DFT results

Task: estimate the HSE06 result for Zr4NiPd in I422, tetragonal.
Answer: density of states within about 0.2 eV of the Fermi level 0.726 states/eV per atom

Q: What does HSE06 give for Ca5NbO6 in C2/m, monoclinic?
A: The volume is 13.1 Å³ per atom.